Formula	Theory	Remark	E_elec(products) − E_elec(reactants) [eV]	Free energy change of the reaction at 200 °C, 1 bar of each gas [eV]	Free energy change of the reaction at 300 °C, 1 bar of each gas [eV]	Free energy change of the reaction at 400 °C, 1 bar of each gas [eV]
reaction MoCp2Cl2(g) + H2O2(g) → Mo(s) + 5/3 CpH(g) + 5/3 CO(g) + 1/6 O2(g) + 2 HCl(g)	r2SCAN+rVV10//rev-vdW-DF2	this method missed its lab check, putting depositions too far uphill	1.43	-1.62	-2.17	-2.71